Computed values

[transition-state theory on rev-vdW-DF2//r2SCAN+rVV10] SiOCH, modeled as methylated amorphous SiO₂ with 2.8 Si-CH₃ and 1.4 OH per nm², (dimethylamino)dimethyl(octyl)silane adsorbed, 2.90 nm² cell (remark: not checked against measurements; one patch of a glass that a learned potential made; the slab may have a lower form): Arrhenius activation energy of molecular desorption at 250 °C = 0.91 eV, log10 of the first-order rate constant for molecular desorption in s⁻¹ at 150 °C = 10.1, log10 of the first-order rate constant for molecular desorption in s⁻¹ at 250 °C = 12.2
[transition-state theory on HSE06-D3(BJ)//r2SCAN+rVV10] amorphous Al₂O₃ with 7.2 OH/nm², MoO2Cl2 adsorbed on a full inhibitor layer of butyltrihydroxysilane (bound by Si(nBu)(OH)3 + OH* → SiC4H11O3* + H2O; 3.6 per nm²), less one molecule per cell,, 1.11 nm² cell (remark: not checked against measurements; one patch of a glass that a learned potential made; the reference layer relaxed to a lower form; the slab has a lower form; with estimated vibrations): Arrhenius activation energy of molecular desorption at 400 °C = 0.92 eV, log10 of the first-order rate constant for molecular desorption in s⁻¹ at 250 °C = 8.4, log10 of the first-order rate constant for molecular desorption in s⁻¹ at 400 °C = 10.4, log10 of the first-order rate constant for molecular desorption in s⁻¹ at 550 °C = 11.6
[transition-state theory on optB88-vdW//r2SCAN+rVV10] amorphous Si₃N₄, surface groups: 4.3 NH₂/nm² + 4.3 NH/nm², MoO2Cl2 adsorbed on a full inhibitor layer of CF3COOH (bound by CF3COOH + NH2* → C2O2F3* + NH3; 3.4 per nm²), less one molecule per cell,, 1.16 nm² cell (remark: not checked against measurements; one patch of a glass that a learned potential made; the slab has a lower form; with estimated vibrations): Arrhenius activation energy of molecular desorption at 400 °C = 1.00 eV, log10 of the first-order rate constant for molecular desorption in s⁻¹ at 250 °C = 8.2, log10 of the first-order rate constant for molecular desorption in s⁻¹ at 400 °C = 10.4, log10 of the first-order rate constant for molecular desorption in s⁻¹ at 550 °C = 11.8
[transition-state theory on optB88-vdW//r2SCAN+rVV10] clean tungsten (110) surface, trichloro(cyclopentadienyl)hafnium adsorbed on a full inhibitor layer of butanethiol (bound by BuSH → C4H9* + S* + ½ H2; 2.7 per nm²), less one molecule per cell,, 1.48 nm² cell (remark: not checked against measurements; with estimated vibrations): Arrhenius activation energy of molecular desorption at 250 °C = 1.56 eV, log10 of the first-order rate constant for molecular desorption in s⁻¹ at 150 °C = 0.1, log10 of the first-order rate constant for molecular desorption in s⁻¹ at 250 °C = 3.7, log10 of the first-order rate constant for molecular desorption in s⁻¹ at 350 °C = 6.1
[transition-state theory on rev-vdW-DF2//r2SCAN+rVV10] bare Cu(111), (dimethylamino)dimethyl(3,3,3-trifluoropropyl)silane adsorbed, 0.88 nm² cell (remark: this method missed its lab check on desorption; crowded by its periodic images): Arrhenius activation energy of molecular desorption at 250 °C = 0.71 eV, log10 of the first-order rate constant for molecular desorption in s⁻¹ at 150 °C = 10.7, log10 of the first-order rate constant for molecular desorption in s⁻¹ at 250 °C = 12.4
[transition-state theory on optB88-vdW//r2SCAN+rVV10] bare TiN(100) slab, tricarbonyl(trimethylenemethane)ruthenium adsorbed on a full inhibitor layer of pyrrole (bound by pyrrole → C4H4N* + ½ H2; 3.9 per nm²), 1.78 nm² cell (remark: not checked against measurements; with estimated vibrations): Arrhenius activation energy of molecular desorption at 250 °C = 1.11 eV, log10 of the first-order rate constant for molecular desorption in s⁻¹ at 150 °C = 6.0, log10 of the first-order rate constant for molecular desorption in s⁻¹ at 250 °C = 8.6, log10 of the first-order rate constant for molecular desorption in s⁻¹ at 350 °C = 10.3
[transition-state theory on r2SCAN+rVV10] clean ruthenium (0001) surface, (cyclopentadienyl)tris(dimethylamido)hafnium adsorbed on a full inhibitor layer of HCOOH (bound by HCOOH → CHO2* + ½ H2; 7.6 per nm²), 1.57 nm² cell (remark: not checked against measurements; with estimated vibrations): Arrhenius activation energy of molecular desorption at 250 °C = 1.01 eV, log₁₀ of the Arrhenius prefactor for desorption of the intact molecule, in s⁻¹, at 250 °C = 19.1, log10 of the first-order rate constant for molecular desorption in s⁻¹ at 150 °C = 7.1, log10 of the first-order rate constant for molecular desorption in s⁻¹ at 250 °C = 9.4, log10 of the first-order rate constant for molecular desorption in s⁻¹ at 350 °C = 11.0
[transition-state theory on r2SCAN+rVV10] amorphous HfO₂ with 6.7 OH/nm², MoO2Cl2 adsorbed on a full inhibitor layer of aniline (bound by aniline + OH* → C6H6N* + H2O; 4.2 per nm²), less one molecule per cell,, 1.19 nm² cell (remark: not checked against measurements; one patch of a glass that a learned potential made; the adsorbed precursor has a lower state, perhaps behind a barrier; with estimated vibrations): Arrhenius activation energy of molecular desorption at 400 °C = 1.28 eV, log₁₀ of the Arrhenius prefactor for desorption of the intact molecule, in s⁻¹, at 400 °C = 18.3, log10 of the first-order rate constant for molecular desorption in s⁻¹ at 250 °C = 6.0, log10 of the first-order rate constant for molecular desorption in s⁻¹ at 400 °C = 8.7, log10 of the first-order rate constant for molecular desorption in s⁻¹ at 550 °C = 10.5
[transition-state theory on optB88-vdW//r2SCAN+rVV10] H/Si(100)-(2×1) at one H per dimer atom, HfCl4 adsorbed on a full inhibitor layer of butylphosphonic acid (bound by BuPO3H2 + H* → PC4H10O3* + H2; 5.1 per nm²), less one molecule per cell,, 1.18 nm² cell (remark: not checked against measurements; with estimated vibrations): Arrhenius activation energy of molecular desorption at 250 °C = 1.06 eV, log10 of the first-order rate constant for molecular desorption in s⁻¹ at 150 °C = 4.7, log10 of the first-order rate constant for molecular desorption in s⁻¹ at 250 °C = 7.1, log10 of the first-order rate constant for molecular desorption in s⁻¹ at 350 °C = 8.7